Simulation summary

[DFT-r2SCAN] Mg3Au intermetallic (P63/mmc, No. 194), (11-22) facet: vacuum work function = 3.6 eV
[r2SCAN+rVV10] Hf2TiRe (Fm-3m), (110) surface: vacuum work function = 4.3 eV
[DFT-r2SCAN] hcp Pb(0001) surface: vacuum work function = 3.9 eV; vs observed: Pb (Fm-3m): work function = 4.14 eV (photoelectric)
[DFT-PBE] BaPd2 intermetallic (P6/mmm, No. 191), (0001) facet: vacuum work function = 1.8 eV
[DFT-r2SCAN] YScAu (Pnma), (001) surface: vacuum work function = 2.8 eV
[r2SCAN+rVV10] SrPt intermetallic (Cmcm, No. 63), (010) facet: vacuum work function = 2.7 eV
[DFT-r2SCAN] platinum beryllium silicide (PtBeSi) (Pnma, No. 62), (010) facet: vacuum work function = 4.9 eV
[DFT-PBE] Na2Au intermetallic (I4/mcm, No. 140), (101) facet: vacuum work function = 2.9 eV
[DFT-r2SCAN] MnGa4 intermetallic (Im-3m, No. 229), (110) facet, NSP calculation: vacuum work function = 3.6 eV
[r2SCAN+rVV10] La2ThTe3 (Immm), (001) surface: vacuum work function = 2.9 eV
[r2SCAN+rVV10] simple cubic Po(10-11) surface: vacuum work function = 4.5 eV
[DFT-PBE] Ni2Pt6Al intermetallic (P-31m, No. 162), (0001) facet: vacuum work function = 5.2 eV
[DFT-r2SCAN] NbAu2 intermetallic (P6/mmm, No. 191), (10-11) facet: vacuum work function = 4.7 eV
[DFT-r2SCAN] LiMgPd (Pbam), (010) surface: vacuum work function = 2.3 eV
[r2SCAN+rVV10] silver titanium niobium sulfide (AgTi2NbS6) (R-3, No. 148), (2-1-16) facet: vacuum work function = 5.2 eV
[DFT-r2SCAN] praseodymium titanium germanide (PrTiGe) (P4/nmm, No. 129), (001) facet: vacuum work function = 2.5 eV
[DFT-r2SCAN] rhodium tantalum oxide (RhTaO4) (Cmmm, No. 65), (010) facet: vacuum work function = 5.5 eV
[DFT-r2SCAN] Ti2Ge2SbSe (P4/nmm), (001) surface: vacuum work function = 5.2 eV
[DFT-PBE] Ca2Y3Pb3 (P63/mcm), (0001) surface: vacuum work function = 3.0 eV
[DFT-r2SCAN] LuNi2Ga intermetallic (Fm-3m, No. 225), (111) facet, NSP calculation: vacuum work function = 3.3 eV
[DFT-PBE] AcIr2 intermetallic (Fd-3m, No. 227), (111) facet: vacuum work function = 2.7 eV
[DFT-r2SCAN] GeSTh(001) surface (P4/nmm, No. 129): vacuum work function = 3.8 eV
[DFT-r2SCAN] Y2RhPt intermetallic (Fm-3m, No. 225), (111) facet: vacuum work function = 3.2 eV
[DFT-r2SCAN] palladium phosphide (Pd6P) (I4/mmm, No. 139), (112) facet: vacuum work function = 5.0 eV